[PBEsol] VMo3Ge5Si3 (Pm), Sb substituting for Ge (site 1 of 5), 1 in 10: DOS near E_F (about ±0.4 eV) = 0.209 states/eV per atom
[r2SCAN+D4] UB2 (P6/mmm), neutral C interstitial, 36-atom cell: DOS near E_F (about ±0.4 eV) = 0.922 states/eV per atom
[HSE06] Ir₂Co₃PtAl₂ (Pmmm, no. 47): DOS near E_F (about ±0.4 eV) = 0.246 states/eV per atom, spin polarization near the Fermi level = -24.58 %, maximum site-projected spin moment = 2.100 μ_B
[optB88-vdW] LaYBiTe (R3m): DOS near E_F (about ±0.4 eV) = 0.522 states/eV per atom
[vdW-DF2] Mg₂Sc₂Cu (I4/mmm, no. 139), neutral vacancy on the magnesium sublattice (V_Mg), 25-atom cell (remark: doubtful: the average over energy may be far from the value at the Fermi level itself, and can even change the other way): DOS near E_F (about ±0.4 eV) = 0.991 states/eV per atom
[HSE06] KCr₄O₈ (I4/m, no. 87), neutral vacancy on the oxygen sublattice (V_O) (site 1 of 2), 26-atom cell: DOS near E_F (about ±0.4 eV) = 0.038 states/eV per atom, spin polarization near the Fermi level = 100 %, total spin magnetic moment of the cell = 20 μ_B, maximum site-projected spin moment = 2.382 μ_B
[r2SCAN] La₂RuPt₃P₄ (P4̄m2, no. 115), neutral vacancy on the lanthanum sublattice (V_La), 30-atom cell: DOS near E_F (about ±0.4 eV) = 0.510 states/eV per atom
[MVS] Cu2AlTeSe2 (Cmc21): DOS near E_F (about ±0.4 eV) = 0.561 states/eV per atom
[rev-vdW-DF2] Co₂HfSi₂ (I4/mmm, no. 139): DOS near E_F (about ±0.4 eV) = 0.545 states/eV per atom
[PBEsol] HfTi₂TaN₄ (Pmm2, no. 25): DOS near E_F (about ±0.4 eV) = 0.396 states/eV per atom
[vdW-DF2] Sc₅In₂Al (I4/mmm, no. 139), neutral scandium self-interstitial (Scᵢ), 32-atom cell: DOS near E_F (about ±0.4 eV) = 1.173 states/eV per atom
[SOGGA] ScHfPt4Al2 (P-6m2), Nb substituting for Hf, 1 in 4: DOS near E_F (about ±0.4 eV) = 0.491 states/eV per atom
[HSE12] V₄InC₂Sb (P6̄m2, no. 187), tungsten on the vanadium site (W_V) (site 2 of 2), 1 in 16: DOS near E_F (about ±0.4 eV) = 0.411 states/eV per atom
[TPSS] B11 TiAg (P4/nmm, no. 129): DOS near E_F (about ±0.4 eV) = 0.594 states/eV per atom
[HSE06] Mg₇Ga₄ (P6̄m2, no. 187): DOS near E_F (about ±0.4 eV) = 0.252 states/eV per atom
[HSE06] indium(I) sulfide (R3̄m, no. 166), thallium on the indium site (Tl_In) (3-fold site), 1 in 16: DOS near E_F (about ±0.4 eV) = 0.287 states/eV per atom
[HSE06] Hf₂Ta₂AlC₃ (P6₃/mmc, no. 194): DOS near E_F (about ±0.4 eV) = 0.213 states/eV per atom, G_VRH = 170.6 GPa, Young's modulus (Voigt–Reuss–Hill average) = 407.3 GPa, c11 = 459.8 GPa, c12 = 105.4 GPa, c13 = 116.8 GPa
[GAM] Nb₅MoPt₂ (P4̄m2, no. 115): DOS near E_F (about ±0.4 eV) = 1.115 states/eV per atom
[PBEsol] BaMgZn₂Al₂ (P3̄m1, no. 164), gallium on the zinc site (Ga_Zn), 1 in 8: DOS near E_F (about ±0.4 eV) = 0.465 states/eV per atom
[r2SCAN] SrZn₅ (P6/mmm, no. 191), gallium on the zinc site (Ga_Zn) (6-fold site), 1 in 30: DOS near E_F (about ±0.4 eV) = 0.347 states/eV per atom
[r2SCAN] TaNbN2 (P321), neutral N vacancy (next to 3 Nb and 2 Ta), 36-atom cell: DOS near E_F (about ±0.4 eV) = 0.204 states/eV per atom
[PBEsol] Ni5Cu4 (I4/mmm): DOS near E_F (about ±0.4 eV) = 1.484 states/eV per atom
[HSE06] Mo3Ir (Pm-3n): DOS near E_F (about ±0.4 eV) = 0.883 states/eV per atom
[rVV10] Sn3Si5C6Ge2 (R3m), N substituting for C (site 3 of 6), 16.7% N: DOS near E_F (about ±0.4 eV) = 0.210 states/eV per atom
[r2SCAN+SOC] ZrTiPd (P4/mmm, no. 123), neutral vacancy on the titanium sublattice (V_Ti), 54-atom cell: DOS near E_F (about ±0.4 eV) = 0.798 states/eV per atom
[EV93] Sc₂CoAl₃ (P6₃/mmc, no. 194): DOS near E_F (about ±0.4 eV) = 0.716 states/eV per atom
[r2SCAN] Co₂Zr₃Si₄ (C2/m, no. 12), molybdenum on the zirconium site (Mo_Zr) (13-fold site), 1 in 9: DOS near E_F (about ±0.4 eV) = 0.564 states/eV per atom
[r2SCAN+SOC] Yb₂CN₂O₂ (P3̄m1, no. 164), boron on the carbon site (B_C), 1 in 4: DOS near E_F (about ±0.4 eV) = 2.419 states/eV per atom
[LDA] Sc₄CuC₂Sb (P6̄m2, no. 187), neutral antimony-on-copper antisite defect (Sb_Cu), 32-atom cell: DOS near E_F (about ±0.4 eV) = 0.440 states/eV per atom
[r2SCAN] Ca₃Pt₂Ga₄ (C2/m, no. 12), gold on the platinum site (Au_Pt), 1 in 6: DOS near E_F (about ±0.4 eV) = 0.461 states/eV per atom
[r2SCAN] Ru5Co7 (P3m1), Ni substituting for Ru (site 4 of 5), 20% Ni: DOS near E_F (about ±0.4 eV) = 0.974 states/eV per atom, spin polarization near the Fermi level = -28.95 %, total spin magnetic moment of the cell = 13.13 μ_B, maximum site-projected spin moment = 1.976 μ_B
[HSE12s] Ta₃IrRh₂ (P4/mmm, no. 123), neutral rhodium-on-tantalum antisite defect (Rh_Ta) (next to 8 Rh and 4 Ta), 24-atom cell: DOS near E_F (about ±0.4 eV) = 0.625 states/eV per atom